{"compound": "amorphous SiO2 with 4.1 OH per nm²", "system": "reaction O-[C3H9Si]* + InCp → O-In* + [C3H9Si]C5H5 (InCp = (cyclopentadienyl)indium) at a full inhibitor layer of (dimethylamino)trimethylsilane (bound by SiMe3(NMe2) + H* → SiC3H9* + C2H7N; 2.8 per nm²), 1.45 nm² cell", "method": "r²SCAN+rVV10", "remark": "one patch of a glass that a learned potential made; the slab has a lower form", "q_B(reacting O, TS) from Bader charge analysis [e]": -1.59, "q_B(reacting Si, TS) from Bader charge analysis [e]": 2.85, "q_B(reacting In, TS) from Bader charge analysis [e]": 0.78, "q_B(reacting C, TS) from Bader charge analysis [e]": -0.39}
{"compound": "amorphous HfO2 with a surface OH concentration of 6.7 per nm²", "system": "reaction O-H* + O-Hf(NEtMe)3* → (O)2Hf(NEtMe)2* + HNEtMe (later ligand exchange; following O-H* + Hf(NEtMe)4 → O-Hf(NEtMe)3* + HNEtMe; the grafted Hf is bonded to two O and one OH of the surface), 1.19 nm² cell", "method": "r²SCAN+rVV10", "remark": "one patch of a glass that a learned potential made", "net charge of the reacting O atom from Bader analysis of the transition state [e]": -1.28, "net charge of the reacting H atom from Bader analysis of the transition state [e]": 0.57, "net charge of the reacting Hf atom from Bader analysis of the transition state [e]": 2.60, "net charge of the reacting N atom from Bader analysis of the transition state [e]": -1.23}
{"compound": "OH-terminated amorphous Al2O3 (7.2 OH nm⁻²)", "system": "reaction O-H* + MoCl5 → O-MoCl4* + HCl at a full inhibitor layer of 1,2,4-triazole (bound by triazole + OH* → C2H2N3* + H2O; 2.7 per nm²), less one molecule per cell,, 1.11 nm² cell", "method": "r²SCAN+rVV10", "remark": "one patch of a glass that a learned potential made; the slab has a lower form", "q_B(reacting O, TS) from Bader charge analysis [e]": -1.21, "q_B(reacting H, TS) from Bader charge analysis [e]": 0.56, "q_B(reacting Mo, TS) from Bader charge analysis [e]": 2.20, "q_B(reacting Cl, TS) from Bader charge analysis [e]": -0.64}